Simulation summary

formula & symmetry & case & method & calculated minimum vertical band gap [eV] & lab value \\
\hline
CsRbAuSb & P21/m & - & r²SCAN & 1.252 & - \\
Cu2ZnHfSe4 & I-4 & - & r²SCAN & 1.599 & - \\
InAlN2 & P3m1 & +0.5% isotropic strain within the (11-20) plane & evGW0@r2SCAN & 2.071 & Al0.5In0.5N (alloy, wurtzite, P63mc): optical gap 2.56 eV (film, sputtered on sapphire, degenerate n-type 10^20-10^21 cm-3, Burstein-Moss shifted) \\
Al4AsP3 & P3m1 & - & LDA & 1.935 & - \\
TiSi4C5 & R3m & - & HISS & 2.671 & - \\
HfTiRuPtSb2 & Cc & +1.6% uniaxial strain along [010] & DSH+SOC & 1.423 & - \\
Sr3Bi2Se6 & R-3m & - & HSE06+D3(BJ) & 1.279 & - \\
Cd2Zn5O7 & R3m & - & HISS & 2.063 & - \\